First-principles data

TiTaMo₂Co₁₂ [P6̄m2], neutral Ta on the Mo site, 48-atom cell by r2SCAN meta-GGA → DOS near EF (about ±0.4 eV) 0.858 states/eV per atom